Simulation summary

Calculations on a Hf atom (in C12H33HfN4; bonded to 4 N, and to O of the surface) of reacted Hf(NEtMe)4 (turned into C12H33HfN4 (with H from the slab, on O)) on α-quartz SiO2(0001) with 9.7 geminal silanols per nm² (coverage 0.70 per nm²) with r²SCAN+rVV10 (remark: other products may be lower) yield a smallest bond length d(Hf–N) of 2.02 angstrom, a Hf-N bond length (max) of 2.37 angstrom, a d(Hf–O_surf) of 2.22 angstrom and a z coordinate relative to the highest non-hydrogen atom of the slab without adsorbate of 2.5 angstrom.
Calculations on a Hf atom (in C6H18HfN3; bonded to 3 N, and to 2 N of the surface) of the adsorbed product of the step Hf(NMe2)4 → Hf(NMe2)3* + NMe2* on bare GaN(10-10) (coverage 1.01 per nm²) with r²SCAN+rVV10 (remark: the product may have lower forms) yield a smallest bond length d(Hf–N) of 2.07 angstrom, a Hf-N bond length (max) of 2.29 angstrom, a distance from Hf to the nearest surface N atom of 2.13 angstrom, a d_max(Hf–N_surf) of 2.14 angstrom and a z coordinate relative to the highest non-hydrogen atom of the slab without adsorbate of 1.6 angstrom.
With r²SCAN+rVV10, we obtain for a Hf atom (in C6H18HfN3; bonded to 3 N, and to 2 S of the surface) of the adsorbed product of the step S-H* + Hf(NMe2)4 → S-Hf(NMe2)3* + HNMe2 on zinc-blende ZnS(110), with one H2S for each top Zn, a third of them split into SH and H (coverage 0.82 per nm²) (remark: the surface is metastable, as it has a lower form; the product may have lower forms) a smallest bond length d(Hf–N) of 2.00 angstrom, a Hf-N bond length (max) of 2.04 angstrom, a distance from Hf to the nearest surface S atom of 2.68 angstrom, a d_max(Hf–S_surf) of 2.72 angstrom and a z coordinate relative to the highest non-hydrogen atom of the slab without adsorbate of 1.9 angstrom.
With r²SCAN+rVV10, we obtain for a Hf atom (in C7H14HfN3; bonded to 3 N and 5 C, and to N of the surface) of the adsorbed product of the step N-Hf(C5H5)(NMe2)2* + N2H4 → N-Hf(C5H5)(NMe2)(NHNH2)* + HNMe2 (earlier: HfCp(NMe2)3 binds at N-H and loses NMe2 as HNMe2) on β-Si₃N₄ (0001) facet functionalized with NH₂ at 6.0/nm² and NH at 6.0/nm² (coverage 0.67 per nm²) (remark: the product may have lower forms) a smallest bond length d(Hf–N) of 2.07 angstrom, a Hf-N bond length (max) of 2.27 angstrom, a smallest bond length d(Hf–C) of 2.49 angstrom, a Hf-C bond length (max) of 2.57 angstrom, a d(Hf–N_surf) of 2.08 angstrom and a z coordinate relative to the highest non-hydrogen atom of the slab without adsorbate of 2.1 angstrom.